First-principles data

At the r²SCAN+rVV10 with HSE06 band edges level, Pm-3m ScAl3(110) on C2/m MgMoO4(110) (remark: this method failed a lab check: a barrier's change between two metals on one substrate) shows an n-SBH of 0.80 eV and a p-SBH of 4.31 eV.
According to r²SCAN+rVV10 with HSE06 band edges, cubic ZnS (110) contacted by Zr3AlN (010) (remark: this method failed a lab check: a barrier's change between two metals on one substrate) has an n-SBH of 1.02 eV and a p-SBH of 2.38 eV.
At the r²SCAN+rVV10 with HSE06 band edges level, TeO2 (100) contacted by Pd7Se4 (010) (remark: this method failed a lab check: a barrier's change between two metals on one substrate) shows an n-SBH of 1.84 eV and a p-SBH of 2.28 eV.
At the r²SCAN with HSE06 band edges level, a Sc3Si5/GaP (001) stack (remark: this method failed a lab check: a barrier's change between two contacts on one III–V crystal; this method failed a lab check: a barrier's change between two nitrides or other such compounds on Si or Ge) shows an n-SBH of 0.95 eV and a p-SBH of 1.29 eV.
According to r²SCAN+rVV10 with HSE06 band edges, CsF (100) contacted by Au (100) (remark: this method failed a lab check: a barrier's change between two metals on one substrate) has an n-SBH of 5.17 eV and a p-SBH of 2.17 eV.
At the r²SCAN+rVV10 with HSE06 band edges level, single-layer GaTe contacted by Al (111) (remark: this method failed a lab check: a barrier's change between two contacts, against spectra) shows an n-SBH of 0.561 eV and a p-SBH of 1.562 eV.
At the r²SCAN with HSE06 band edges level, a Ti5Si3/F-terminated diamond (001) stack (remark: this method failed its lab check) shows an n-SBH of 0.62 eV and a p-SBH of 4.68 eV.
At the r²SCAN with HSE06 band edges level, NbGe2 on GaSb(001) (remark: this method failed a lab check: a barrier's change between two contacts on one III–V crystal; this method failed a lab check: a barrier's change between two nitrides or other such compounds on Si or Ge) shows an n-SBH of 0.32 eV and a p-SBH of 0.22 eV.
At the r²SCAN+rVV10 with HSE06 band edges level, ThO2 (111) contacted by Co2MnAl (111) (remark: this method failed a lab check: a barrier's change between two metals on one substrate) shows an n-SBH of 2.00 eV and a p-SBH of 4.03 eV.
At the r²SCAN with HSE06 band edges level, ScNi2Ga on Ge(001) (remark: this method failed its lab check) shows an n-SBH of 0.31 eV and a p-SBH of 0.34 eV.
At the r²SCAN+rVV10 with HSE06 band edges level, BaSnF6 (01-12) contacted by Ni2Si (001) (remark: this method failed a lab check: a barrier's change between two metals on one substrate) shows an n-SBH of 1.08 eV and a p-SBH of 6.67 eV.
At the r²SCAN+rVV10 with HSE06 band edges level, GeAsSe (001) contacted by Ni3Sn4 (100) (remark: this method failed a lab check: a barrier's change between two metals on one substrate) shows an n-SBH of 0.90 eV and a p-SBH of 1.38 eV.
At the r²SCAN+rVV10 with HSE06 band edges level, ZrSiO4 (100) contacted by Ti2GaN (10-10) (remark: this method failed a lab check: a barrier's change between two metals on one substrate) shows an n-SBH of 1.35 eV and a p-SBH of 5.14 eV.
According to r²SCAN with hybrid band edges, amorphous Ca0.9Hf0.1O1.1 on GaN (remark: a learned potential made the glass; this method failed a lab check: barrier for electrons) has an Ec(Ca0.9Hf0.1O1.1) - Ec(GaN) of 1.113 eV.
According to r²SCAN+rVV10 with HSE06 band edges, Rh2O3 (100) contacted by ZrRu (100) (remark: this method failed a lab check: a barrier's change between two metals on one substrate) has an n-SBH of 0.79 eV and a p-SBH of 1.77 eV.
At the r²SCAN with HSE06 band edges level, a ReB2/6H-SiC (000-1) stack (remark: this method failed its lab check) shows an n-SBH of 0.71 eV and a p-SBH of 2.20 eV.